Calculated properties

Au$_4$InSn in No. 5 was studied in PET-MAD-S 1.6 (machine-learned potential) (remark: doubtful), where its atomic volume equals 21.0 A^3/atom.
Within CHGNet 0.3.0 (machine-learned potential), BaSrZnO3 in Imm2 is found to have an atomic volume of 16.8 A^3/atom.